Calculated properties

gaseous AlMe(O2CH), name: (formato)(methyl)aluminium
functional: ωB97M-V//ωB97X-D3(BJ)
Al 3s share of the extra electron's orbital in the rearranged anion: 40 %
Al 3p share of the extra electron's orbital in the rearranged anion: 30 %
C 2p share of the extra electron's orbital in the rearranged anion: 12 %
O 2p share of the extra electron's orbital in the rearranged anion: 4 %
share of the extra electron's orbital in the rearranged anion that lies outside the free atoms' occupied shells: 7 %
root-mean-square radius of the extra electron's orbital in the rearranged anion: 2.1 Å